First-principles data

4H-SiC (P6_3mc), native carbon interstitial complexed with antisite carbon on the silicon sublattice, polytype 4H, quasicubic (k) Si lattice site, defect charge -1, total spin 1/2, point group ≈ Cs / PBEsol on HSE06 geometries / integrated spin density summed over all C sites: 0.74 electrons / integrated spin density summed over all Si sites: 0.26 electrons